First-principles data

amorphous SiO2 surface at a coverage of 4.1 OH per nm², C atom (in a molecule with no bond to the surface; bonded to 3 H and C; one of 3 alike) of intact adsorbed tBuOH, surface coverage 0.69 nm⁻² | r2SCAN+rVV10 (remark: one small patch, and a learned potential made the glass; the surface is metastable, as it has a lower form) | r(C-H) 1.09 Å | C-C bond distance 1.52 Å | vertical offset Δz from the highest non-H atom of the pre-adsorption surface 1.5 Å